{"compound": "rutile titanium(IV) oxide", "system": "Fe-on-Ti substitution, net spin moment: 4 μB for charge 0, 5 μB for charge -1", "method": "HISS", "remark": "a lower electronic state was found; depends on the cell's size; such values missed their lab check", "emission width at 0 K (electron capture at charge 0) [eV]": 0.66}
{"compound": "cubic diamond (carbon)", "system": "substitutional Pd impurity, net spin moment: 1 μB for charge +1, 2 μB for charge 0", "method": "DD-r2SCAN", "remark": "the spin is unsure; such values missed their lab check", "emission width at 0 K (electron capture at charge +1) [eV]": 0.19}
{"compound": "hexagonal La2O3", "space_group": "P-3m1", "system": "Si on La's site, net spin 1 μB at charge 0 and 0 μB at charge -1, in a metastable form at charge 0", "method": "HSE06 hybrid DFT", "remark": "one charge is never the lowest (negative U); the host also self-traps holes; such values missed their lab check", "emission width at 0 K (hole capture at charge -1) [eV]": 0.54}
{"compound": "rhombohedral lanthanum aluminium oxide", "system": "N-on-O substitution, net spin moment: 1 μB for charge 0, 0 μB for charge -1", "method": "r2SCAN meta-GGA", "remark": "such values missed their lab check", "emission width at 0 K (electron capture at charge 0) [eV]": 0.51}